compound, space group, case, theory, remark, ΔHf [eV atom⁻¹]
LiGeBiTe3, "P3m1, #156", -, PET-OMat-S (machine-learned potential), -, -0.37
VZr3Te8, "R-3m, #166", "two-dimensional (2D) nanosheet, layer count 1", DFT-r2SCAN, doubtful: it includes the strain energy of another functional's geometry, -0.86
TiZrMg2O6, "R3, #146", -, SevenNet-0+D3(BJ) (machine-learned potential), -, -3.09
ZnCuY, "P-62m, #189", -, DFT-HSE06, doubtful: it includes the strain energy of another functional's geometry, -0.34
AgCuNi12Ir2, "Cmmm, #65", -, MACE-MPA-0 (machine-learned potential), -, 0.09
ZnHgBe2Te2Se2, "Cm, #8", -, DFT-PBEsol, -, -0.36
MgCdPbHgSe4, I-4, -, WC, doubtful: it includes the strain energy of another functional's geometry, -0.53
Mn2Rb3Br7, "I4/mmm, #139", -, DFT-r2SCAN, not the ground state, -1.74